Simulation summary

## a-InGaZnO₄ obtained at a quenching rate of 270 K ps⁻¹, Zn atom (bonded to 4 O; 3.61 Å from the defect) at an O vacancy holding one H (charge -1; as H on metal; the missing O was bonded to 1 In, 1 Ga and 2 Zn; nearest metals Zn at 1.7 Å, Zn at 1.8 Å, Ga at 1.8 Å, In at 2.6 Å and Zn at 3.3 Å)
r2SCAN results
remark: such values missed their lab check; a learned potential made the glass; it may ionize in a larger cell; metals trap two of the electrons, and in HSE06 such forms are almost never as stable as charge +1
⁶⁷Zn C_Q: 19.2 MHz
EFG asymmetry parameter η: 0.35